Computed values

L11 PtCu [R-3m], Ti substituting for Cu, 1 in 16; r2SCAN meta-GGA; lattice constant a: 2.730 Å; lattice constant c: 12.75 Å; mean distance from the doped site to its 12 nearest neighbours: 2.706 Å; change in volume per atom: 0.759 %
C15 uranium dialuminide; DFT (PBEsol); lattice constant a: 7.614 Å; vs expt.: a = 7.811 Å (fcc)
MgMnIn₄S₈ [R3m], chlorine substituting for sulfur (next to 3 In and 1 Mg), on 1 of 16 sublattice sites; r2SCAN meta-GGA (remark: not the ground state); lattice constant a: 7.683 Å; lattice constant c: 18.67 Å; mean distance from the doped site to its 4 nearest neighbours: 2.782 Å; change in volume per atom: 1.607 %
ZrTi₂N₄ [Cmcm]; r2SCAN meta-GGA; lattice constant a: 2.980 Å; lattice constant b: 9.778 Å; lattice constant c: 9.972 Å; density: 5.556 g/cm³; mean distance to the nearest neighbour: 2.048 Å; mean distance from Ti to its 6 nearest neighbours: 2.066 Å
Hf4Zr2CN5 [C2/m], O substituting for N (site 2 of 3), 1 in 15; r2SCAN meta-GGA; lattice constant a: 5.590 Å; lattice constant b: 9.709 Å; lattice constant c: 5.597 Å; mean distance from the doped site to its 6 nearest neighbours: 2.367 Å; change in volume per atom: 0.161 %
MgRh₂Si [Fm3̄m]; r2SCAN meta-GGA; lattice constant a: 5.951 Å; density: 8.138 g/cm³; mean distance to the nearest neighbour: 2.577 Å; mean distance from Si to its 8 nearest neighbours: 2.577 Å
K₂BaMgP₂O₈ [P3̄m1]; r2SCAN meta-GGA; lattice constant a: 5.425 Å; lattice constant c: 7.220 Å
ordered ZrPtS₀.₅Se₃.₅ [P3m1], antimony substituting for selenium (site 3 of 7), on 1 of 21 sublattice sites; r2SCAN+D3(BJ); lattice constant a: 3.728 Å; lattice constant c: 22.53 Å; mean distance from the doped site to its 3 nearest neighbours: 2.877 Å; change in volume per atom: -0.522 %